First-principles data

* HfO2: polar orthorhombic HfO2 with 2 La and 2 H added, and 2 Hf and 1 O removed, in charge state −2, structure ecee6f: PBEsol energy relative to the initial configuration -0.26 eV
* Si: silicon with 1 Au, 2 C and 2 H added, and 2 Si removed, structure 461a39: PBEsol energy relative to the initial configuration 0.87 eV
* SiC: 4H-SiC with 3 Cl and 1 Si added, in charge state +2, structure 09adaf: PBEsol energy relative to the initial configuration 2.29 eV
* GaN: GaN with 1 C, 1 Mg and 1 H added, and 1 Ga and 2 N removed, structure 17f559: PBEsol energy relative to the initial configuration 0.63 eV
* SiO2: α-quartz with 1 B, 1 Na and 1 H added, and 1 O removed, in charge state +2, structure aa67d4: PBEsol energy relative to the initial configuration -2.59 eV